| Formula | Theory | Remark | Energy of reaction with all species adsorbed separately [eV] |
|---|---|---|---|
| CHCCHCCO(a) → CHCCHC(a) + CO(a) on the rhodium (100) surface | RPBE//rev-vdW-DF2 | not checked against measurements | -0.80 |